PBEsol gives α-PbO2-type tin(IV) oxide(110) surface (11.0 Å thick film) an ionization energy of 7.22 eV. Measurements on SnO2 (P42/mnm) find an ionisation energy of 7.9 eV.

HSE06 gives ordered Cd$_{0.5}$Zn$_{0.5}$GeO$_{3}$(001) surface [C2/c, #15] (5.3 Å thick film) an ionization energy of 8.03 eV.

PBEsol gives a (101) film of RbIF (about 8 Å thick (on the ordered crystal's own axes), with Na for the outermost Rb) an ionization energy of 5.03 eV.

MS1 gives NaAg$_{2}$TlSe$_{2}$(11-20) surface [P-3m1, #164] (6.7 Å thick film) an ionization energy of 4.89 eV.

HISS predicts that YCuOSe(100) surface [P4/nmm, #129] (3.8 Å thick film) has an ionization energy of 5.02 eV.

r2SCAN predicts that Cd$_{2}$OSe(100) surface [Pnma, #62] (15.0 Å thick film) has an ionization energy of 5.03 eV.

HSE06 gives La$_{3}$NPSb(001) surface [P2$_{1}$/m, #11] (9.2 Å thick film) an ionization energy of 2.98 eV.

r2SCAN predicts that Ge$_{2}$Si$_{2}$C(010) surface [Cm, #8] (3.6 Å thick film) has an ionization energy of 5.02 eV.

r2SCAN gives the (010) surface of MnOF2 [P21/c] (7.4 Å film) an ionization energy of 6.33 eV.

HISS predicts that the (11-20) surface of YAgSe2 [P-3m1] (16.1 Å film) has an ionization energy of 6.09 eV.

HSE06 gives the (010) surface of In2AlNP2 [Imm2] (9.8 Å film) an ionization energy of 4.92 eV.

HSE06 predicts that the (001) surface of Y2PbTe4 [C2/m] (13.6 Å film) has an ionization energy of 5.82 eV.